Crystal  Symmetry  Theory  Cell volume per atom [Å3/atom]
AgPt2Se4  Fd-3m  r2SCAN+rVV10  21.9